Simulation summary

VTe₂ (vanadium ditelluride), nanosheet by DFT-PBEsol => work function 4.57 eV
V₂S₃Se, nanosheet, same cell size and shape as Sn₂S₃Se by DFT-PBE => work function 5.58 eV
Mn2SeTe, sheet by DFT (LDA) (remark: doubtful) => work function 4.68 eV
HfWSe₄, nanosheet by DFT-HSE06 (remark: doubtful: this k-mesh is coarse for a metal) => work function 5.00 eV
TaWSe₄, nanosheet, uniaxially strained in-plane by +2%, normal to a shortest lattice vector, remaining dimensions unchanged by DFT-PBEsol => work function 5.40 eV
LaNbSe₆, nanosheet by DFT-PBE (remark: doubtful) => work function 5.74 eV
Hf3TaS3Se5, sheet, +2% biaxial strain in its plane by revPBE => work function 4.90 eV
Ti₂SSe₃, nanosheet by MS2 => work function 5.37 eV
WTiSe4, sheet by DFT-PBE => work function 5.49 eV
TaMoO4, sheet by DFT-PBEsol => work function 7.31 eV
GeSb2S4, sheet, on the lattice of GeSb2Se4 by rev-vdW-DF2 (remark: doubtful) => work function 5.42 eV
NbSSe, nanosheet by DFT-r2SCAN (remark: doubtful) => work function 6.00 eV
NiO (nickel oxide), nanosheet, biaxially strained in plane by +1.5% by DFT (LDA) => work function 5.29 eV
HfSeTe, nanosheet, same cell size and shape as VSeTe by DFT (LDA) (remark: doubtful) => work function 5.04 eV
C (carbon), nanosheet by LAK (remark: doubtful) => work function 4.21 eV
CoPd5Cl2, sheet by DFT-PBEsol => work function 5.43 eV